DFT results

Compound	Case	Method	Remark	Result
4H-CSi	Ba_{C} defect, 4H polytype, hexagonal (h) C site, charge +2, 2 unpaired electrons, no free-carrier scattering, 1e20 defects/cm³	r2SCAN + T-matrix and Boltzmann transport	this method missed its lab check on dopants that give free carriers; leaves out scattering by the defect's spin or reorientation	mean rate of pure mass-difference scattering of phonons by defects at 2 THz 2.0 ns⁻¹; mean rate of pure mass-difference scattering of phonons by defects at 3 THz 17 ns⁻¹; mean rate of pure mass-difference scattering of phonons by defects at 4 THz 160 ns⁻¹; mean rate of pure mass-difference scattering of phonons by defects at 6 THz 230 ns⁻¹; mean rate of pure mass-difference scattering of phonons by defects at 8 THz 73 ns⁻¹; mean rate of pure mass-difference scattering of phonons by defects at 12 THz 77 ns⁻¹
alpha-Ga2O3	C_{O} defect, charge -1, 1 unpaired electron, no free-carrier scattering, 1e20 defects/cm³	HSE06 (partly with r2SCAN force constants) + T-matrix and Boltzmann transport	the same calculation in r2SCAN missed its lab check on dopants that give free carriers; leaves out scattering by the defect's spin or reorientation; the change in the bonds probably reaches beyond the atoms calculated	mean rate of pure mass-difference scattering of phonons by defects at 1.5 THz 0.00070 ns⁻¹; mean rate of pure mass-difference scattering of phonons by defects at 2 THz 0.0021 ns⁻¹; mean rate of pure mass-difference scattering of phonons by defects at 3 THz 0.0091 ns⁻¹; mean rate of pure mass-difference scattering of phonons by defects at 4 THz 0.020 ns⁻¹; mean rate of pure mass-difference scattering of phonons by defects at 6 THz 0.016 ns⁻¹; mean rate of pure mass-difference scattering of phonons by defects at 8 THz 0.37 ns⁻¹